Calculated properties

Within RPBE//rev-vdW-DF2, chd adsorbed on Ru(0001) precovered with 1.3 dmpd per nm² (1.59 nm² cell, chd: 1,3-cyclohexadiene, dmpd: 2,4-dimethylpentadienyl) (remark: the same calculation in rev-vdW-DF2 missed its lab check on clean surfaces; the clean surface's cell may differ in width) is found to have a weakening of adsorption relative to the clean surface (positive if weaker) of 0.44 eV.